LaN6NbTa2 (space group Pnma, No. 62)
functional: r²SCAN
magnetic moment: 0.0 μB/atom

Cu2GeO6Zr (space group Ibca, No. 73)
functional: r²SCAN
magnetic moment: 0.0 μB/atom

AsNb2Sn2Zr3 (space group P4/mmm, No. 123)
functional: r²SCAN
magnetic moment: 0.0 μB/atom

BLiO2 (space group Pna2_1, No. 33)
functional: PBE0
magnetic moment: 0.0 μB/atom